Calculated properties

[r2SCAN] Σ3 (111)[1-10] symmetric tilt grain boundary in fluorite CoSi2 (remark: may include another fault beside the boundary; a lower structure may exist): d_min(Co-Co) = 2.62 Å, d_min(Co-Si) = 2.15 Å, d_min(Si-Si) = 2.58 Å